Computed values

Task: estimate the rev-vdW-DF2 result for Ti(HF)(NH)F on N/Ti-terminated TiN(100) (remark: some starts fell apart, so it may be short-lived).
Answer: r(Ti–N) within the adsorbate 1.83 Å and r(N–H) within the adsorbate 1.02 Å